Q: What does AK13 give for Cd$_{5}$Pb$_{2}$S$_{6}$Se (R3m, no. 160)?
A: The average electron effective mass is 1.53 m₀.

Task: estimate the PBEsol result for Pd$_{8}$Sn$_{3}$Pb (Pm, no. 6) ([100] axis strained uniaxially by -3%).
Answer: computed band-gap energy 0.00 eV